{"compound": "GaInAg", "space_group": "Ima2", "method": "DFT (PBEsol)", "ΔE_f [eV atom⁻¹]": -0.01}
{"compound": "OsHBr6", "space_group": "C2/m", "method": "r2SCAN+D3(BJ)", "ΔE_f [eV atom⁻¹]": -0.42}
{"compound": "GaAl3As2Bi2", "space_group": "P3m1", "method": "r2SCAN meta-GGA", "ΔE_f [eV atom⁻¹]": -0.20}
{"compound": "Co2ZrCa", "space_group": "P4/mmm", "method": "vdW-DF-cx", "remark": "doubtful: it includes the strain energy of another functional's geometry", "ΔE_f [eV atom⁻¹]": -0.04}